Simulation summary

* BaLa2Fe2O7 (space group I4/mmm): r²SCAN magnetic moment per atom 0.00 μB per atom
* TaB (space group Cmcm), (131) surface: r²SCAN specific surface energy 3.62 J m⁻²
* C2HfTi (space group R-3m): r²SCAN magnetic moment per atom 0.00 μB per atom
* Bi2GeTe4 (space group R-3m): r2SCAN+rVV10 ΔH_f -0.19 eV per atom; vs experiment: formation enthalpy = -149.8 kJ/mol (298 K, EMF)
* MgMnF6 (space group R-3): r2SCAN+U atomic volume 11.7 Å³/atom
* CaSbO2I (space group Cmcm): r2SCAN+rVV10 incompressibility 52 GPa
* MgGa2SiAs4 (space group I-42m): DD-r2SCANH with spin-orbit coupling smallest vertical gap relative to the band gap E_g, both from DD-r2SCANH 0.00 eV
* CuN2NiSr2 (space group P21/c), double counting: following, bands: pbesol, kelvin: 600: PBEsol+DMFT at 600 K minimum of the magnetic-ion character at the VBM and at the CBM (DMFT, 0 if gapless or if the gap is set by a wide band) 0.00 %
* AsBa2Cl (space group R-3m): r2SCAN+rVV10 G-modulus 18 GPa, Young's modulus 44 GPa
* Hf2NbAl (space group Cmcm): r²SCAN incompressibility 127 GPa
* Ge2Na2O7Zr (space group P-1): HSE calculated band gap 5.65 eV
* Al2SiTe (space group P-3m1): r²SCAN magnetic moment per atom 0.00 μB per atom